First-principles data

Compound, Symmetry, System, Theory, Electron effective mass [mₑ]
HfZrO4, I41/a, "+3% biaxial strain in the (001) plane, other dimensions held", PBE, 0.83